Interstitial O in Ba2MgB6O12 (space group R-3) (in the growth that favours it most) was studied in r2SCAN with HSE06 band edges, where its formation energy with the Fermi level at midgap equals 0.82 eV.